When Zr2Zn2In (No. 65) is calculated with r2SCAN, the mean Bader charge (Zr) is 1.18 e, the mean Bader charge (Zn) is -0.76 e and the mean Bader charge (In) is -0.83 e.

When CaMnRuO6 (No. 149) is calculated with r2SCAN+U, the site moments (Mn) is 2.53 μB, the site moments (Ru) is -1.06 μB and the site moments (O) is -0.06 μB.